First-principles data

Compound; Symmetry; System; Theory; Remark; Substitution energy [eV]
BaB2GeO6; R-3; N substituting for O, 1 in 24; SevenNet-0 (machine-learned potential); -; 4.58
δ′-niobium nitride; -; Ti substituting for Nb, 1/18 substitution; DFT (r2SCAN); -; -1.04
D019 WCo3; P6_3/mmc, #194; Sr substituting for W, 1/6 substitution; SevenNet-l3i5 (machine-learned potential); -; 3.72
MgWPt2 intermetallic; P4/mmm, #123; Cd substituting for Mg, 1/8 substitution; SevenNet-l3i5 (machine-learned potential); -; 0.66
InGa3As2Sb2; C2, #5; Al substituting for Ga (site 2 of 2), 1/12 substitution; PBEsol+D3; doubtful: it includes the strain energy of another functional's geometry; -0.12
Zr6NbRh5; C2/m; Sc substituting for Zr (next to 2 Nb and 6 Rh), 1 in 12; hybrid DFT (HSE06); doubtful: it includes the strain energy of another functional's geometry; -0.37
Sr2Ag4Zn3In intermetallic; C222, #21; Hg substituting for Zn (8-fold site), 1/9 substitution; DFT (r2SCAN); -; -0.27
TaCo2; Fd-3m; Li substituting for Ta, 1 in 8; DFT (PBEsol); -; 1.28
titanium phosphide (Ti5P3); P6_3/mcm, #193; vanadium substituting for Ti (5-fold site), 1/20 substitution; optPBE-vdW; doubtful: it includes the strain energy of another functional's geometry; 0.80
scandium hafnium nitride (Sc5HfN6); C2/m, #12; Mo substituting for Sc (site 1 of 3), 1/15 substitution; vdW-DF-C09; doubtful: it includes the strain energy of another functional's geometry; 3.40
D019 Ti3In; -; Pd substituting for In, 1/6 substitution; PET-OMAD-S (machine-learned potential); -; 0.15
zirconium indium telluride (ZrInTe); P4/nmm, #129; Se substituting for Te, 1/8 substitution; hybrid DFT (HSE06); -; -0.36